Computed values

- CrNi5 [No. 189]: HSE06 hybrid DFT density of states within about 0.2 eV of the Fermi level 0.392 states/eV per atom, spin polarisation near the Fermi level -22.90 %, largest spin moment on one atom 2.952 μB
- trigonal barium disilicide [No. 164]: DFT-LDA density of states within about 0.2 eV of the Fermi level 0.327 states/eV per atom, mean Fermi velocity 5.547 10⁵ m/s
- Hf2ZrN2(11-20) surface [No. 160], 6.4 Å thick film: HSE06 hybrid DFT density of states within about 0.2 eV of the Fermi level 0.596 states/eV per atom
- Fe2PtNi(11-20) surface [No. 166], 6.5 Å thick film: DFT (PBEsol) density of states within about 0.2 eV of the Fermi level 0.987 states/eV per atom, spin polarisation near the Fermi level -59.01 %, largest spin moment on one atom 3.026 μB
- CaY5Ru4 [No. 123]: rMS-RPBEl density of states within about 0.2 eV of the Fermi level 0.602 states/eV per atom
- AuAg4 [No. 139]: MS-B86bl density of states within about 0.2 eV of the Fermi level 0.245 states/eV per atom
- CaCoSi(1 0 0) surface [No. 129], 5.8 Å thick film: DFT-LDA density of states within about 0.2 eV of the Fermi level 0.710 states/eV per atom
- TiTa2NbMo4 [R-3m], (11-20) surface, 11.3 Å film: HSE12 density of states within about 0.2 eV of the Fermi level 0.597 states/eV per atom
- Ti2GaC [No. 166]: MS1 density of states within about 0.2 eV of the Fermi level 0.311 states/eV per atom, mean Fermi velocity 4.744 10⁵ m/s
- Zr2AlN(11-20) surface [No. 166], 8.0 Å thick film: optPBE-vdW density of states within about 0.2 eV of the Fermi level 0.568 states/eV per atom
- Mg2PdAu6(0 1 0) surface [No. 12], 5.9 Å thick film: HSE06 hybrid DFT density of states within about 0.2 eV of the Fermi level 0.319 states/eV per atom
- Sc3CP(1 1 0) surface [No. 63], 10.0 Å thick film: DFT (PBEsol) density of states within about 0.2 eV of the Fermi level 1.011 states/eV per atom
- CoPt, (001) film, about 7 Å thick, with Rh for the outermost Pt: DFT (PBEsol) (remark: doubtful) density of states within about 0.2 eV of the Fermi level 1.570 states/eV per atom
- Sc2Pd3Sn2(11-20) surface [No. 160], 9.1 Å thick film: DFT (PBEsol) density of states within about 0.2 eV of the Fermi level 0.759 states/eV per atom
- Mg5PdAg4 [P4/mmm], (101) surface, 12.7 Å film: DFT (PBEsol) density of states within about 0.2 eV of the Fermi level 0.337 states/eV per atom
- SrLaSi4 [I-4m2], (100) surface, 6.6 Å film: DFT (PBEsol) density of states within about 0.2 eV of the Fermi level 0.468 states/eV per atom
- CaNi2In2 [No. 139]: vdW-DF density of states within about 0.2 eV of the Fermi level 0.660 states/eV per atom
- Ti2CoNiSi2 [Pmc21], (010) surface, 20.7 Å film: r2SCAN meta-GGA density of states within about 0.2 eV of the Fermi level 0.740 states/eV per atom
- PtSi2(0 0 1) surface [No. 58], 12.5 Å thick film: DFT (PBEsol) density of states within about 0.2 eV of the Fermi level 0.526 states/eV per atom
- Pt2Pd2Ni5(0 0 1) surface [No. 12], 11.0 Å thick film: HSE06 hybrid DFT density of states within about 0.2 eV of the Fermi level 0.285 states/eV per atom, spin polarisation near the Fermi level -20.75 %, largest spin moment on one atom 1.383 μB
- CuZnBi [F-43m], (110) surface, 4.4 Å film: DFT (PBEsol) (remark: doubtful) density of states within about 0.2 eV of the Fermi level 0.251 states/eV per atom
- Y2Ta2C3(0 0 1) surface [No. 12], 16.3 Å thick film: OFR2 density of states within about 0.2 eV of the Fermi level 0.476 states/eV per atom
- Lu2Ni2In, (100) film, about 7 Å thick: BEEF-vdW density of states within about 0.2 eV of the Fermi level 0.741 states/eV per atom
- CrRhAs(10-10) surface [No. 189], 16.6 Å thick film: AM05 (remark: not the ground state) density of states within about 0.2 eV of the Fermi level 0.799 states/eV per atom, spin polarisation near the Fermi level 40.97 %, largest spin moment on one atom 3.657 μB